{"formula": "EuSbO4", "sg": "P21/c", "xc": "DFT-r2SCAN", "density [g/cm^3]": 7.34, "E_hull (compound itself excluded from the hull) [meV/atom]": 44, "E_coh [eV per atom]": 4.97}
{"formula": "AgLuTe2", "sg": "P-3m1", "xc": "r2SCAN+rVV10", "density [g/cm^3]": 8.14, "E_hull (compound itself excluded from the hull) [meV/atom]": 9, "E_coh [eV per atom]": 4.18, "expt.": "AgLuTe2 (trigonal, CuScS2 type, P3m1): density = 8.06 g/cm³ (X-ray)"}